Formula; Symmetry; System; Theory; DOS near EF (about ±0.4 eV) [states/eV per atom]
Ti5MoIr6; Pm; +1.5% biaxial strain in the (010) plane; r²SCAN+D3(BJ)-ATM; 0.641